Simulation summary

compound  space group  system  functional  remark  log₁₀ cv for 50% O trapping at 100 °C (cv in vacancies per host atom)  log₁₀ cv for 50% O trapping at 400 °C (cv in vacancies per host atom)  log₁₀ cv for 50% O trapping at 800 °C (cv in vacancies per host atom)
TiSi  Pnma  O trapped at a vacancy of Ti  r2SCAN meta-GGA  not checked against measurements  -14.2  -8.1  -5.3
titanium disilicide (TiSi₂)  Fddd  one O atom captured by the Si monovacancy  RPBE on rescaled r2SCAN geometries  not checked against measurements  -26.6  -14.9  -9.4
trinickel silicide (Ni₃Si)  Pm-3m  one O atom captured by the Ni monovacancy  r2SCAN meta-GGA  not checked against measurements  -20.9  -12.0  -8.0
RhAl  Pm-3m  O trapped at a vacancy of Rh  r2SCAN+rVV10 on rescaled r2SCAN geometries  not checked against measurements  -34.2  -19.2  -12.3
Ru₂Al₃  I4/mmm  one O atom captured by the Ru monovacancy  RPBE on rescaled r2SCAN geometries  not checked against measurements  -33.4  -18.6  -11.7
copper dialuminide (CuAl₂)  I4/mcm  one O atom captured by the Al monovacancy  PBEsol on rescaled r2SCAN geometries  not checked against measurements  -4.6  -2.9  -2.1
Ni3Al  Pm-3m  O trapped at a vacancy of Ni  PBEsol on rescaled r2SCAN geometries  not checked against measurements; run without spin, though r2SCAN would give the crystal moments  -19.0  -10.8  -7.0
Co  P63/mmc  O trapped at a vacancy, ferromagnetic  PBEsol on rescaled RPBE geometries  not checked against measurements  -17.1  -9.9  -6.6
rhodium (Rh)  Fm-3m  O–vacancy complex  r2SCAN+rVV10 on rescaled r2SCAN geometries  not checked against measurements  -23.8  -13.7  -9.0
tantalum nitride (TaN)  P-62m  one O atom captured by the N monovacancy  r2SCAN+rVV10 on rescaled r2SCAN geometries  not checked against measurements  -27.9  -15.7  -10.1
cobalt aluminide (CoAl)  Pm-3m  one O atom captured by the Al monovacancy  RPBE on rescaled r2SCAN geometries  not checked against measurements; run without spin, though r2SCAN would give the crystal moments; run without spin, though it lies lower with spin  -25.2  -14.3  -9.3